With transition-state theory on r2SCAN+rVV10, we obtain for MoO2Cl2 adsorbed on a full inhibitor layer of bis(dimethylamino)dimethylsilane (bound by SiMe2(NMe2)2 → SiC6H17N2* + ½ H2; 1.9 per nm²) on Ru (0001), bare (1.57 nm² cell, gas at 10 Pa) (remark: not checked against measurements; it binds more strongly between the inhibitors; the adsorbed precursor is ionized, so this holds only at about one per cell; with estimated vibrations) a log10 of the equilibrium site occupancy (fraction of sites) by the intact molecule at 400 °C, neglecting reactions of -5.0.
With transition-state theory on optB88-vdW//r2SCAN+rVV10, we obtain for 3-hexyne adsorbed on bare C54-TiSi2(001) (1.57 nm² cell, gas at 10 Pa) (remark: not checked against measurements; the adsorbed molecule has a nearly broken bond; the slab has a lower form) a log10 of the equilibrium site occupancy (fraction of sites) by the intact molecule at 250 °C, neglecting reactions of 0.0.
Calculations on bis(ethylcyclopentadienyl)ruthenium adsorbed on a full inhibitor layer of (dimethylamino)dimethyl(3,3,3-trifluoropropyl)silane (bound by SiMe2(C2H4CF3)(NMe2) + H* → SiC5H10F3* + C2H7N; 0.7 per nm²) on methylated amorphous SiO$_2$ with 2.8 Si-CH$_3$/nm² and 1.4 OH/nm² (model of SiOCH) (1.45 nm² cell, gas at 10 Pa) with transition-state theory on optB88-vdW//r2SCAN+rVV10 (remark: not checked against measurements; one patch of a glass that a learned potential made; the slab may have a lower form; with estimated vibrations) yield a log10 of the equilibrium site occupancy (fraction of sites) by the intact molecule at 250 °C, neglecting reactions of -5.5.
Calculations on Mo(C6H6)2 adsorbed on a full inhibitor layer of butanethiol (bound by BuSH → C4H9* + S* + ½ H2; 2.7 per nm²), less one molecule per cell, on W (110), bare (1.48 nm² cell, gas at 10 Pa) with transition-state theory on rev-vdW-DF2//r2SCAN+rVV10 (remark: not checked against measurements; a structure isn't fully relaxed; the inhibitors move aside, over an unknown barrier; with estimated vibrations) yield a log10 of the equilibrium site occupancy (fraction of sites) by the intact molecule at 250 °C, neglecting reactions of 0.0.
With transition-state theory on optB88-vdW//r2SCAN+rVV10, we obtain for tetrakis(dimethylamido)hafnium adsorbed on a full inhibitor layer of 2,2,6,6-tetramethyl-3,5-heptanedione (enol) (bound by Hthd + NH2* → C11H19O2* + NH3; 1.7 per nm²) on NH$_2$/NH-terminated amorphous Si$_3$N$_4$ (4.3 NH$_2$/nm², 4.3 NH/nm²) (1.16 nm² cell, gas at 10 Pa) (remark: not checked against measurements; one patch of a glass that a learned potential made; the slab has a lower form; with estimated vibrations) a log10 of the equilibrium site occupancy (fraction of sites) by the intact molecule at 250 °C, neglecting reactions of -7.2.
With transition-state theory on ωB97M-V//r2SCAN+rVV10, we obtain for WCl5 adsorbed on amorphous Al2O3 with 7.2 OH per nm² (1.11 nm² cell, gas at 10 Pa) (remark: not checked against measurements; includes a surface proton's move; one patch of a glass that a learned potential made; the adsorbed molecule has a nearly broken bond; the slab has a lower form) a log10 of the equilibrium site occupancy (fraction of sites) by the intact molecule at 250 °C, neglecting reactions of 0.0.
With transition-state theory on ωB97M-V//r2SCAN+rVV10, we obtain for GeH4 adsorbed on Si(100)-(2×1) with two H per dimer, one on each dimer atom (1.18 nm² cell, gas at 10 Pa) (remark: not checked against measurements) a log10 of the equilibrium site occupancy (fraction of sites) by the intact molecule at 250 °C, neglecting reactions of -8.2.
Calculations on bis(ethylcyclopentadienyl)ruthenium adsorbed on a full inhibitor layer of butanethiol (bound by BuSH + OH* → C4H9S* + H2O; 2.7 per nm²) on non-crystalline TiO$_2$ with 4.1 surface OH groups per square nanometer (1.46 nm² cell, gas at 10 Pa) with transition-state theory on rev-vdW-DF2//r2SCAN+rVV10 (remark: not checked against measurements; one patch of a glass that a learned potential made; with estimated vibrations) yield a log10 of the equilibrium site occupancy (fraction of sites) by the intact molecule at 250 °C, neglecting reactions of -7.4.
With transition-state theory on rev-vdW-DF2//r2SCAN+rVV10, we obtain for tricarbonyl(trimethylenemethane)ruthenium adsorbed on non-crystalline HfO$_2$ with 6.7 surface OH groups per square nanometer (1.19 nm² cell, gas at 10 Pa) (remark: not checked against measurements; one patch of a glass that a learned potential made) a log10 of the equilibrium site occupancy (fraction of sites) by the intact molecule at 250 °C, neglecting reactions of -7.3.
Calculations on butylsilane adsorbed on Cu (111), bare (0.88 nm² cell, gas at 10 Pa) with transition-state theory on r2SCAN+rVV10 yield a log10 of the equilibrium site occupancy (fraction of sites) by the intact molecule at 250 °C, neglecting reactions of -4.1.
With transition-state theory on rev-vdW-DF2//r2SCAN+rVV10, we obtain for BCl3 adsorbed on Si$_{0.5}$Ge$_{0.5}$(100)-(2×1):H (1 H per dimer atom) (1.22 nm² cell, gas at 10 Pa) (remark: not checked against measurements; one random arrangement of the alloy) a log10 of the equilibrium site occupancy (fraction of sites) by the intact molecule at 250 °C, neglecting reactions of -9.4.
With transition-state theory on rev-vdW-DF2//r2SCAN+rVV10, we obtain for Mo(CO)6 adsorbed on a full inhibitor layer of hexafluoroacetylacetone (enol) (bound by Hhfac → C5HO2F6* + ½ H2; 2.6 per nm²) on bare Mo(110) (1.54 nm² cell, gas at 10 Pa) (remark: not checked against measurements; with estimated vibrations) a log10 of the equilibrium site occupancy (fraction of sites) by the intact molecule at 250 °C, neglecting reactions of -10.4.